[r2SCAN+rVV10] amorphous-phase HfO₂, θ(F) = 6.7 nm⁻², reaction Hf(C2H5)2* + F* + C2H6(g) → Hf(C2H5)3* + HF(g) at a top Hf atom (originally bonded to 5 F and 1 O), 1.19 nm² cell (remark: not checked against measurements; a state may be metastable; one patch of a glass that a learned potential made; the surface is metastable, as it has a lower form): ligand uptake energy (negative = exothermic) = 2.87 eV
[r²SCAN] hcp-Ru STGB (101̄2)[12̄10] with O solute, one solute atom per 0.69 nm² (remark: only its sign was checked against measurements): change in ideal work of separation per segregant atom, Rice-Wang thermodynamic model, segregant at its most favourable site on either fracture surface (negative if embrittling) = -3.23 eV, solute-induced change in work of separation, with the solute at its most stable site on either fracture surface = -0.76 J/m²
[r2SCAN+rVV10] a 2-atom Al cluster on Si(111), with one H on each top Si atom, lowest flat-lying form: minimum intra-cluster Al-Al bond length = 2.67 Å, shortest interatomic distance to H in the surface = 2.12 Å, net Bader charge of the cluster = 0.96 e, net Hirshfeld spin moment of the cluster = 0.4 μB, adhesion energy relative to the free cluster frozen in its supported geometry (positive = bound) = 1.02 eV
[RPBE//r2SCAN+rVV10] clean Ge(001)-2×1, reaction BH3(g) → BH2* + H* (dissociative adsorption) at the two atoms of one dimer (bare Ge and bare Ge), 2.56 nm² cell (remark: r2SCAN+rVV10 missed its lab check on barriers): energy barrier measured from the adsorbed state = 0.18 eV, ΔETS with reactants at infinite separation as reference = -0.69 eV
[r²SCAN] vacancy–hydrogen complex with two H in one V_O in low-density amorphous InGaZnO₄ (5.24 g/cm³), Fermi level at the conduction band minimum, against ½O2 and ½H2 (remark: a learned potential made the glass; not checked against measurements): σ(E_f) over sites, q = +2 = 0.25 eV, σ(E_f) over sites, q = 0 = 0.27 eV
[r²SCAN] Ta₄N₅ (I4/m), aluminum substituting for tantalum (Al(Ta)), rich limits set by the pure elements or spontaneous vacancies, ignoring other compounds (remark: not checked against measurements): solution energy of Al under Ta-rich conditions, relative to bulk Al = 0.25 eV, solution energy of Al under N-rich conditions, relative to bulk Al = -1.70 eV
[a collision-limit estimate on CCSD(T)//PBE0-D3(BJ)] gas-phase reaction TiCp2F2 → TiCp2F + F (remark: not checked against measurements): common logarithm of an upper bound on the high-pressure-limit rate constant in s⁻¹ at 200 °C = -33.3, common logarithm of an upper bound on the high-pressure-limit rate constant in s⁻¹ at 300 °C = -24.4, common logarithm of an upper bound on the high-pressure-limit rate constant in s⁻¹ at 400 °C = -18.1
[ωB97M-V//ωB97X-D3(BJ)] gaseous Mn(CO)2⁺, cation of: dicarbonylmanganese: lowest-energy spin multiplicity = 5
[RPBE//r2SCAN+rVV10] fluorinated α-Al₂O₃(0001) with 10.2 F/nm², reaction Al(hfac)3* → Al vacancy + Al(hfac)3(g) at a top Al atom (originally bonded to 3 F and 3 O), in a rebuilt form of the surface, 1.37 nm² cell (remark: not checked against measurements; a state may be metastable; crowded by its periodic images; the starting site has a lower form; the surface has many rebuilt forms, and lower ones may exist): desorption energy (E_des) of the etch product = 0.34 eV
[r2SCAN ΔSCF on r2SCAN+rVV10 geometries] α-cristobalite SiO2(101) with 4.9 single silanols per nm², N atom (in a molecule with no bond to the surface; bonded to 2 C and Hf; one of 4 alike) of intact adsorbed Hf(NEtMe)4, coverage 0.61 per nm² (remark: its lab check passed, but had no case like this; at best metastable, as a reacted form is lower): N 1s binding energy (referenced to the vacuum level of the adsorbate-free surface, calibrated to one measured line) = 402.96 eV
[PBE0-D3(BJ)//ωB97X-D3(BJ)] the gas-phase dissociation SiH3Cl → SiH3 + Cl (remark: not checked against measurements): energy required to break the bond at T = 0 K = 4.54 eV
[LAK + Boltzmann transport] (111) surface of fcc copper roughened by randomly placing 0.75 ML of copper atoms on lattice sites, mean of 2 samples, 89 Å² surface cell (remark: the same calculation in r2SCAN missed its lab check): diffusivity of surface scattering, 1 - p (0 if perfectly specular) = 0.507, (ρ_film − ρ0)·t/2 for a thick film with two identical surfaces = 5.95 μΩ cm nm